Calculated properties

Calculations on ZnP2 (space group Pna21) with derived from a search for surface states (r2SCAN) yield a share of the crystal's semilocal gap that the face keeps of 100 %. With derived from a search for surface states (r2SCAN), we obtain for SrSi4O9 (space group P-6c2) (remark: a learned potential puts a cut that couldn't be used 0.57 J/m² lower) a share of the crystal's semilocal gap that the face keeps of 63 %. Calculations on Ba2(SO4)2·H2O (space group P21/m) with derived from a search for surface states (r2SCAN) yield a share of the crystal's semilocal gap that the face keeps of 89 %. With derived from a search for surface states (r2SCAN), we obtain for InTlS2 (space group R-3m) a share of the crystal's semilocal gap that the face keeps of 100 %. Calculations on Mg3AsP (space group P3m1) with derived from a search for surface states (r2SCAN) (remark: a learned potential puts a cut that couldn't be used 0.26 J/m² lower) yield a share of the crystal's semilocal gap that the face keeps of 80 %. Calculations on GaSiHS (space group Pnma) with derived from a search for surface states (r2SCAN) yield a share of the crystal's semilocal gap that the face keeps of 55 %. With derived from a search for surface states (r2SCAN+rVV10), we obtain for PoO(TeO3) (space group Ima2) (remark: may differ on a face or cut of like energy) a share of the crystal's semilocal gap that the face keeps of 87 %. Calculations on Y2GeO5 (space group C2/c) with derived from a search for surface states (r2SCAN) (remark: may differ on a face or cut of like energy) yield a share of the crystal's semilocal gap that the face keeps of 91 %. With derived from a search for surface states (r2SCAN), we obtain for SrSiO4H2 (space group Cc) a share of the crystal's semilocal gap that the face keeps of 88 %. With derived from a search for surface states (r2SCAN), we obtain for Mg4InSbTe4 (space group Imm2) (remark: may differ on a face or cut of like energy) a share of the crystal's semilocal gap that the face keeps of 98 %. With derived from a search for surface states (r2SCAN+rVV10), we obtain for BeMgSe2 (space group I-42d) (remark: may differ on a face or cut of like energy) a share of the crystal's semilocal gap that the face keeps of 100 %. With derived from a search for surface states (r2SCAN), we obtain for pseudowollastonite-type BaGeO3 (space group C2/c) (remark: may differ on a face or cut of like energy) a share of the crystal's semilocal gap that the face keeps of 81 %.